## monoclinic HfO$_{2}$ (P21/c) with Al on 6.25% of its metal sites, 1.56% of its O sites vacant as charge compensation and an extra 1.56% vacant without it, unstressed, disorder represented by a single Hf$_{30}$Al$_{2}$O$_{62}$ quasirandom cell
HSE06 hybrid DFT results
remark: not checked against measurements
computed energy band gap (counting any defect levels): 2.98 eV

## (101)-oriented TiO$_{2}$/HfO$_{2}$ superlattice in the rutile structure, period: 2 + 1 cation planes, stress: zero, space group: P21/c
DD-PBE0 on r²SCAN+rVV10 geometries results
remark: not checked against measurements; the rutile cell can't hold a distortion that may lower it
computed energy band gap: 3.53 eV

## perovskite LaScO3, (001) film at +3% biaxial strain, space group P21/m
HSE06 on r²SCAN+rVV10 geometries results
remark: not checked against measurements
computed energy band gap: 5.77 eV

## AbBcA BaCcB-stacked α-In$_{2}$Se$_{3}$ bilayer with the fourfold-coordinated sides facing outward, bottom-up stacking notation, uppercase anions
HSE06 on r²SCAN+rVV10 geometries results
remark: not checked against measurements; a layer's own planes slip at some shifts, so it may keep its form only by symmetry
computed energy band gap: 1.37 eV

## HfO$_{2}$:Ca (Pca2₁, 3.12% cation-site substitution, 1.56% of O sites vacant for charge balance), (001) film, 0% epitaxial strain, one Hf$_{31}$CaO$_{63}$ SQS supercell
DFT-LDA results
remark: not checked against measurements
computed energy band gap (counting any defect levels): 3.59 eV

## charge-compensated Al/Ga co-doped polar orthorhombic Hf$_{0.5}$Zr$_{0.5}$O$_{2}$ (Pca2_1) with Al on 3.12% and Ga on 3.12% of cation sites and vacancies on 1.56% of O sites, σ = 0, one Hf$_{15}$Zr$_{15}$AlGaO$_{63}$ SQS supercell, coherent polarization reversal with polar/spacer layer exchange
HSE06 on r²SCAN+rVV10 geometries results
computed energy band gap (at the transition state): 5.24 eV

## hexagonal wurtzite Al$_{0.67}$Sc$_{0.33}$N with a cation-site Be fraction of 8.33% and an anion-site O fraction of 8.33%, 0 GPa, one Al$_{28}$Sc$_{16}$Be$_{4}$N$_{44}$O$_{4}$ quasirandom supercell, lowest of the unconstrained ferroelectric switching paths found, 48 formula units
HSE06 on r²SCAN+rVV10 geometries results
computed energy band gap (at the transition state): 4.03 eV

## perovskite compound SrTiO$_{3}$, (110)-oriented film under +2% biaxial strain, space group Cc
DFT (PBEsol) results
remark: not checked against measurements
computed energy band gap: 2.26 eV

## monoclinic ZrO$_{2}$ (P21/c) alloyed with La and Ta at 12.5% and 12.5% of the metal sites, respectively, unstressed, disorder represented by a single Zr$_{24}$La$_{4}$Ta$_{4}$O$_{64}$ quasirandom cell
HSE06 hybrid DFT results
remark: not checked against measurements
computed energy band gap (counting any defect levels): 5.00 eV

## titanium-doped ZrO$_{2}$, antipolar orthorhombic phase (Pbca), dopant concentration 6.25% of cation sites, epitaxially strained to the (111) plane of the polar phase at +2% biaxial strain, in its own lowest-energy orientation, single Zr$_{30}$Ti$_{2}$O$_{64}$ SQS
HSE06 on r²SCAN+rVV10 geometries results
remark: not checked against measurements
computed energy band gap (counting any defect levels): 4.51 eV

## non-polar Pbcn phase of HfO$_{2}$ with 12.5% of the cations replaced by Lu and 12.5% by Ta, unstressed, disorder represented by a single Hf$_{24}$Lu$_{4}$Ta$_{4}$O$_{64}$ quasirandom cell
HSE06 on r²SCAN+rVV10 geometries results
remark: not checked against measurements
computed energy band gap (counting any defect levels): 5.80 eV

## Sc-substituted wurtzite AlN (33.3% of all cation sites) with substitution limited to every second c-plane cation layer, no applied stress, Al$_{32}$Sc$_{16}$N$_{48}$ supercell, polarity inversion in 48 f.u. via the lowest-energy unconstrained route found
HSE06 on r²SCAN+rVV10 geometries results
computed energy band gap (at the transition state): 4.04 eV

## Li/Nb co-substituted wurtzite GaN with cation-site fractions of 16.7% Li and 16.7% Nb, unstressed, disorder represented by a single Ga$_{32}$Li$_{8}$Nb$_{8}$N$_{48}$ quasirandom cell
HSE06 hybrid DFT results
remark: this method missed its lab check
computed energy band gap (counting any defect levels): 1.18 eV

## antipolar orthorhombic Hf$_{0.5}$Zr$_{0.5}$O$_{2}$ (Pbca) with 6.25% of the cations replaced by Ta and 3.12% of the anions by N, unstressed, disorder represented by a single Hf$_{15}$Zr$_{15}$Ta$_{2}$O$_{62}$N$_{2}$ quasirandom cell
HSE06 on r²SCAN+rVV10 geometries results
remark: not checked against measurements
computed energy band gap (counting any defect levels): 4.91 eV

## w-Ga$_{0.75}$Sc$_{0.25}$N:B with B at 4.17% of cation sites, unstressed, disorder represented by a single Ga$_{34}$Sc$_{12}$B$_{2}$N$_{48}$ quasirandom cell
HSE06 on r²SCAN+rVV10 geometries results
remark: this method missed its lab check
computed energy band gap (counting any defect levels): 3.71 eV

## α-PbO$_{2}$-type TiO$_{2}$ with 4 Al and 4 Ta both substituting for Ti per 8 formula units, most stable configuration found, cell and ions fully relaxed, P2/c symmetry
HSE06 on r²SCAN+rVV10 geometries results
remark: not checked against measurements; the α-PbO2-type cell's phonons weren't tested
computed energy band gap: 5.35 eV